Within r2SCAN, Co₂B (dicobalt boride) (space group I4/mcm, tetragonal) is found to have a density of 8.29 g/cm³, an energy above competing phases of 9 meV/atom, a cohesive energy of 5.40 eV/atom and a states at Fermi level of 0.41 per eV per atom. When it is measured, the density is 8100 kg/m³, or 8.1 g/cm³.
Within r2SCAN, LiZnAlS₃ (lithium zinc aluminum sulfide) (space group P2₁, monoclinic) is found to have a density of 2.75 g/cm³, an energy above competing phases of 5 meV/atom and a cohesive energy of 3.89 eV/atom.
Within r2SCAN+rVV10, MgSnGeO4 (space group Pnma) (no spin) is found to have a density of 4.35 g/cm³ and a cohesive energy of 4.98 eV/atom.
Within r2SCAN, stannite-type Cu₂CdSiTe₄ is found to have a density of 5.77 g/cm³, an energy above competing phases of 10 meV/atom and a cohesive energy of 3.06 eV/atom. Measurements on Cu2CdSiTe4 (I-42m) find a density of 5.8811 g/cm³ (tetragonal, calculated from X-ray cell).
BiScO₄ (bismuth scandium oxide) (space group P2/c, monoclinic) was studied in r2SCAN+rVV10, where its density equals 6.12 g/cm³ and its cohesive energy equals 5.16 eV/atom.
Within PBEsol, ZnIn₂Te₄ (zinc indium telluride) (space group I4̄, tetragonal) is found to have a density of 5.84 g/cm³ and an energy above competing phases of -17 meV/atom. When ZnIn2Te4 (I-4) is measured, the density is 5.83 g/cm³ (defect chalcopyrite).
ordered Ge₀.₂₅Si₀.₇₅C (space group Pmn2₁, orthorhombic) was studied in r2SCAN+rVV10, where its density equals 3.98 g/cm³, its energy above competing phases equals 89 meV/atom and its cohesive energy equals 6.32 eV/atom.
KCr₂O₄ (potassium chromium oxide) (space group P2₁/m, monoclinic) was studied in r2SCAN+U, where its density equals 3.70 g/cm³, its energy above competing phases equals 47 meV/atom and its states at Fermi level equals 0.43 per eV per atom.
Within r2SCAN, CsSc₃Te₄ (cesium scandium telluride) (space group R3̄m, rhombohedral) is found to have a density of 5.29 g/cm³, an energy above competing phases of 39 meV/atom, a cohesive energy of 4.10 eV/atom and a states at Fermi level of 0.55 per eV per atom.
Within r2SCAN, Sr₂As₇I (space group P2₁3, cubic) is found to have a density of 4.88 g/cm³, an energy above competing phases of -6 meV/atom and a cohesive energy of 3.23 eV/atom.
Within r2SCAN+U, Mg₁₀Ni₅Sc₄O₂₁ (magnesium nickel scandium oxide) (space group C2/c, monoclinic) is found to have a density of 4.38 g/cm³ and an energy above competing phases of 49 meV/atom.
NiNb4Se8 (space group P63/mmc) was studied in r2SCAN, where its density equals 6.65 g/cm³, its energy above competing phases equals -11 meV/atom, its cohesive energy equals 4.85 eV/atom and its states at Fermi level equals 0.32 per eV per atom.
chalcostibite-type copper antimony diselenide was studied in r2SCAN+D4, where its density equals 6.05 g/cm³ and its energy above competing phases equals 85 meV/atom.
Within r2SCAN, α-gadolinium disilicate is found to have a density of 5.91 g/cm³, an energy above competing phases of -24 meV/atom and a cohesive energy of 6.83 eV/atom. In experiments on Gd2Si2O7 (P-1), the density is 5820 kg/m³ (293 K).
Within r2SCAN+D4, Hg₃Bi₂Sb₂ (mercury bismuth antimonide) (space group R3̄m, rhombohedral) is found to have a density of 9.83 g/cm³ and a states at Fermi level of 0.286 per eV per atom.
Within r2SCAN, beta-gallium monosulfide is found to have a density of 3.75 g/cm³, an energy above competing phases of -94 meV/atom and a cohesive energy of 3.67 eV/atom. When it is measured, the density is 3.75 g/cm³ (hexagonal).
Within r2SCAN, the Sc-Ga-Al compound ScGa₂Al (space group P3̄m1, trigonal) is found to have a density of 5.21 g/cm³, an energy above competing phases of 0 meV/atom, a cohesive energy of 3.83 eV/atom and a states at Fermi level of 0.35 per eV per atom.
YSc₁₅SnSi₁₅O₅₆ (space group R3̄c, rhombohedral) was studied in r2SCAN, where its density equals 4.43 g/cm³, its energy above competing phases equals 84 meV/atom and its cohesive energy equals 6.69 eV/atom.
Within r2SCAN, PbSn₃O₈ (lead tin oxide) (space group Cmmm, orthorhombic) is found to have a density of 7.60 g/cm³, an energy above competing phases of 9 meV/atom and a cohesive energy of 4.54 eV/atom.
Cu₃Be₈Si (copper beryllium silicide) (space group P3m1, trigonal) was studied in r2SCAN, where its density equals 4.47 g/cm³, its energy above competing phases equals 103 meV/atom, its cohesive energy equals 3.91 eV/atom and its states at Fermi level equals 0.17 per eV per atom.
Within r2SCAN, KCoO₂ (potassium cobalt oxide) (space group P4/nmm, tetragonal) is found to have a density of 3.81 g/cm³, an energy above competing phases of 17 meV/atom and a cohesive energy of 4.28 eV/atom. As measured, it has a density of 3.65 g/cm³ (tetragonal, powder, directly measured, not X-ray density).
ordered Mg₀.₂₅Cd₀.₇₅Pd (space group I4/mmm, tetragonal) was studied in r2SCAN, where its density equals 9.84 g/cm³, its energy above competing phases equals -1 meV/atom, its cohesive energy equals 3.20 eV/atom and its states at Fermi level equals 0.22 per eV per atom.
Within r2SCAN+rVV10, OsSiS (space group P2₁/c, monoclinic) is found to have a density of 9.11 g/cm³, an energy above competing phases of 146 meV/atom and a cohesive energy of 5.86 eV/atom.
Within r2SCAN, W2Ir (space group P42/mnm) is found to have a density of 20.14 g/cm³, a cohesive energy of 7.76 eV/atom and a states at Fermi level of 0.713 per eV per atom.
Within r2SCAN, ScGa₃O₆ (scandium gallium oxide) (space group Pna2₁, orthorhombic) is found to have a density of 5.41 g/cm³ and a cohesive energy of 5.47 eV/atom.
Within r2SCAN+rVV10, CsNi₃Ge₃Si (space group R3̄m, rhombohedral) (ISPIN = 1) is found to have a density of 6.11 g/cm³, a cohesive energy of 4.32 eV/atom and a states at Fermi level of 0.386 per eV per atom.
Within r2SCAN, Pt4GaAlGe2 (space group Pm) is found to have a density of 13.23 g/cm³, an energy above competing phases of 7 meV/atom, a cohesive energy of 5.31 eV/atom and a states at Fermi level of 0.21 per eV per atom.
Within rev-vdW-DF2, RbZr₃Te₂ (rubidium zirconium telluride) (space group P4/nmm, tetragonal) is found to have a density of 4.87 g/cm³, an energy above competing phases of 74 meV/atom and a states at Fermi level of 0.60 per eV per atom.
KBa₅BiZn₃Ge₅O₂₁ (space group P2, monoclinic) was studied in r2SCAN, where its density equals 5.09 g/cm³, its energy above competing phases equals 44 meV/atom and its cohesive energy equals 4.85 eV/atom.
Within r2SCAN, Rb₂CdO₂ (rubidium cadmium oxide) (space group P2/c, monoclinic) is found to have a density of 4.66 g/cm³ and a cohesive energy of 2.86 eV/atom.
HoNi4Sn (space group F-43m) was studied in r2SCAN, where its density equals 10.19 g/cm³ and its states at Fermi level equals 0.754 per eV per atom.
LiNb₆O₁₂ (lithium niobium oxide) (space group P1̄, triclinic) was studied in r2SCAN, where its density equals 5.84 g/cm³, its energy above competing phases equals 68 meV/atom, its cohesive energy equals 6.59 eV/atom and its states at Fermi level equals 0.23 per eV per atom.